Calculated properties

An O atom (bonded to 3 In; 2.71 Å from the defect) at an O vacancy (charge 0; the missing O was bonded to 4 In; nearest metals In at 1.5 Å, In at 1.9 Å, In at 2.4 Å, In at 2.6 Å and In at 3.7 Å) in a-InGaZnO (In:Ga:Zn = 10:1:1) was studied in LAK on r²SCAN geometries (remark: such values missed their lab check; a learned potential made the glass; includes a lasting rearrangement of the glass), where its ¹⁷O quadrupole coupling constant (C_Q) equals 3.94 MHz.
Within ωB97M-V//ωB97X-D3(BJ), the reactant adduct in the vapor-phase ligand-exchange step PtF₆ + Ga(CH₃)₃ → Pt(CH₃)F₅ + Ga(CH₃)₂F (triplet) (remark: not checked against measurements; strong spin-orbit coupling is left out) is found to have a relative enthalpy ΔH at 298 K (isolated reactants taken as zero) of -332.2 kJ mol⁻¹.
A surface O atom (bonded to 3 Zr, and to Zr of the adsorbate; 1.9 Å below the adsorbate-free surface's top heavy atom) beside the adsorbed product of the step O-H* + (O)2Zr(NMe2)2* → (O)3Zr(NMe2)* + HNMe2 (earlier: Zr(NMe2)4 binds at O-H and loses NMe2 as HNMe2, then the grafted group loses NMe2 as HNMe2 to another O-H) on hydroxylated monoclinic ZrO₂(1̄11) surface (4.5 bridging OH/nm²) (coverage 0.75 per nm²) was studied in PBEsol ΔSCF on r²SCAN+rVV10 geometries (remark: its lab check passed, but had no case like this; the product may have lower forms), where its BE(O 1s) relative to E_vac of the surface prior to adsorption (single-line experimental calibration) equals 534.28 eV and its O 1s core-level shift with respect to the substrate line equals -0.55 eV.
Within r²SCAN on HSE06 geometries, a Sc_{Hf}-Cuᵢ pair in m-HfO₂ (charge -1, spin 1/2, about C1 symmetry, nucleus: O with 1 Cu at 1.94 Å, 2 Hf at 2.09 to 2.13 Å and 1 Sc at 2.14 Å, 1.94 Å from the atom with the most spin) (remark: this charge is never the stable one) is found to have an oxygen-17 quadrupole coupling constant (QCC) of -2.39 MHz and an atomic spin population (Voronoi partitioning) of 0.069 electrons.
Within ωB97X-D3(BJ), the product complex of the gas-phase abstraction Cu(acac)2 + O → Cu(CH3C(O)CHC(CH2)O)(acac) + OH (quartet; acac: acetylacetonate) is found to have an entropy with respect to the infinitely separated reactants (298 K, 1 bar) of -93.1 J/(mol K), an overall charge on the first reactant's atoms by Hirshfeld (stockholder) partitioning of 0.22 e and a Nα − Nβ on the first reactant fragment of 2.05.
A Zn atom (bonded to 4 O; 3.84 Å from the defect) at interstitial H (charge +1; as a hydroxyl; nearest metals Zn at 2.4 Å, Zn at 2.5 Å, Zn at 2.6 Å, Zn at 3.2 Å and Zn at 3.2 Å) in amorphous gallium zinc oxide with an atomic Ga:Zn ratio of 1:2 was studied in r2SCAN (remark: such values missed their lab check; a learned potential made the glass), where its C_Q(⁶⁷Zn) equals 32.5 MHz and its EFG asymmetry parameter η equals 0.25.
Within ωB97M-V//r²SCAN+rVV10, the ligand transfer F* + In(CH3)3 → CH3* + InF(CH3)2, which hands CH3 to a top Zr atom (originally bonded to 6 F) on β-ZrF4(-111) (1.80 nm² cell) (remark: not checked against measurements) is found to have a ΔE_rxn (separated reactants → separated products) of 1.19 eV, an E(adsorbed products) − E(separated reactants) of -0.96 eV and an energy change on desorption of the gaseous product of 2.15 eV.
Within PBEsol ΔSCF on r²SCAN+rVV10 geometries, a C atom (in C2H5Zn; bonded to 3 H and C) of reacted ZnEt2 (split into C2H5Zn (on O) and C2H5 (on Al)) on bare non-crystalline Al₂O₃ (coverage 0.90 per nm²) (remark: not checked against measurements; one small patch, and a learned potential made the glass; other products may be lower) is found to have a C 1s chemical shift with respect to C bonded to 3 H and C in diethylzinc vapor of -0.28 eV.
Rh(CH₂CHCH₂)₃ on CH₂CHCH₂/Rh(111) at a precoverage of 1.9 CH₂CHCH₂/nm² (1.57 nm² cell) was studied in optB88-vdW//rev-vdW-DF2 (remark: the same calculation in rev-vdW-DF2 missed its lab check on clean surfaces), where its adsorbate binding energy (negative = attractive) equals -1.56 eV.
Within LDA, the layered Ruddlesden-Popper perovskite Ba₄Zr₃O₁₀ ((001) film at +2% biaxial strain, space group Cmce, the ideal Ruddlesden-Popper cell's axes a ≤ b) (remark: not checked against measurements; its symmetry isn't settled) is found to have a cell length a of 4.233 angstrom, a unit-cell dimension b of 4.233 angstrom, a unit-cell edge length c of 29.360 angstrom, a volume per formula unit of 263.08 Å3 and a mean octahedron–anion–octahedron bond angle of 172.3 deg.
Within r²SCAN+rVV10 with HSE06 band edges, the point defect I_{S} in hexagonal CdS (remark: this method missed its lab check) is found to have a highest thermodynamically stable charge state of 1 e and a minimum stable charge state of 0.00 e.
NiAl growth on the Al-terminated NiAl(100) surface by thermal ALD with sequential pulses of Ni(iPr-MeAMD)2 and then Al(CH₃)₃ (doses: 10 Pa for 2 s then 100 Pa for 10 s, with 5 s purges, iPr-amd: N,N'-diisopropylacetamidinate) was studied in a mean-field microkinetic model on r²SCAN+rVV10//rev-vdW-DF2 (worse than guessing on published processes) (remark: this model missed its lab check; the model has no sink for the precursor's carbon, so any that stays limits growth; the cycles deposit an excess of the co-reactant's metal, with solid C favoured; the co-reactant alone keeps depositing its own metal), where its net growth per cycle (GPC) of Al at 400 °C equals 59 atoms/nm² and its net growth per cycle (GPC) of Ni at 400 °C equals 0.00 atoms/nm².
the aqueous oxidation of the Si-H bond of SiH3-H by peracetic acid with HF (3 further explicit waters, etchant at 1 mol/L, its parts already together, one-step oxidation) was studied in ωB97M-V/SMD//B3LYP-D4 (remark: this method missed its lab check; the change with temperature is unreliable), where its ΔG‡(80 °C, largest rise from reactants or any earlier minimum) equals 148.0 kJ mol⁻¹ and its log10 of the per-bond transition state theory rate in s⁻¹ at 80 °C with 1 M preformed etchant complex equals -9.0.
the aqueous conversion of [Ce(C6H4NO2)(H2O)7]²⁺ (capped square antiprismatic, doublet, ligand bound by 1 carboxyl O and 1 ring N) to [Ce(C6H4NO2)(H2O)8]²⁺ (capped square antiprismatic, doublet, ligand bound by 1 carboxyl O) (balanced by liquid water; ligand, in any protonation state: picolinate) was studied in PBE0-D3(BJ)/SMD//B3LYP-D4 with no outer waters (remark: not checked against measurements), where its standard free energy change ΔG° at 25 °C equals 10.9 kJ mol⁻¹.
MoCl₅ adsorbed at 6.5 CH₃ nm⁻² precoverage on the Si-terminated tetragonal MoSi₂(112) surface (1.24 nm² cell) was studied in rev-vdW-DF2 (remark: the layer has a lower arrangement that the search missed; may include a further rebuilding of the surface; a rough estimate, and no saddle; the path's top lies elsewhere), where its adlayer penetration energy, referenced to the gas-phase molecule equals 0.27 eV.
A C atom (in C7H9; bonded to H and 2 C, and to Ir of the surface; C-C 1.49 to 1.50 Å, C-surface Ir 2.12 Å) of the adsorbed product of the step Ru(EtCp)2 → Ru(EtCp)* + EtCp* on bare Ir(111) (coverage 0.98 per nm²) was studied in PBEsol ΔSCF on r²SCAN+rVV10 geometries (remark: not checked against measurements; the product may have lower forms), where its core-level C 1s binding-energy shift (relative to C bonded to H, 2 C and Ru in gaseous Ru(EtCp)2, the lower in binding energy of 2 such, after adding the adsorbate-free surface's work function) equals -0.23 eV.